DFT results

At the optB88-vdW//rev-vdW-DF2 level, the reaction Ir(cod)(Cp)* → Ir(cyclo[CCHCHCHCH])(cod)* + H* on Ir(211) (cod: 1,5-cyclooctadiene) (remark: this method puts whole depositions too far uphill) shows a ΔEr (each adsorbed species calculated separately) of -3.01 eV.